[r²SCAN + one-dimensional multiphonon theory with HSE06 coupling] InGaZnO4 (P2/m), complex formed by an aluminum substitutional on zinc and the oxygen vacancy (AlZn–VO), cation-ordered structure, O site coordinated by 2 Ga + 2 Zn, average distance 2.03 Å, total magnetic moment 1 μB for q = +2 and 0 μB for q = +1, metastable configuration for q = +2 (remark: one charge is never the lowest (negative U); the pair isn't bound at some charges; depends on where the coupling is taken; such values missed their lab check badly, and real capture can be far faster): direct multiphonon capture cross-section at 300 K (hole capture at charge +1) = 2.1e-19 cm²